Calculated properties

LDA run on cobalt monoaluminide (CoAl) (R-3m) finished: density of electronic states g(E) within roughly 0.4 eV on either side of the Fermi level = 1.014 states/eV per atom, spin polarization near the Fermi level = -15.04 %, largest atomic spin magnetic moment = 0.366 μB
r²SCAN run on BiTaN2S (P-6m2), neutral N vacancy (4-fold site), 30-atom cell finished: density of electronic states g(E) within roughly 0.4 eV on either side of the Fermi level = 0.199 states/eV per atom
PBE run on Li2ZrRh4Bi (R-3m), Li_Rh⁰ center (14-fold site), 32-atom cell finished: density of electronic states g(E) within roughly 0.4 eV on either side of the Fermi level = 0.384 states/eV per atom
PBEsol run on Nb5Te4 (I4/m), V_Te⁰ center, 27-atom cell finished: density of electronic states g(E) within roughly 0.4 eV on either side of the Fermi level = 0.678 states/eV per atom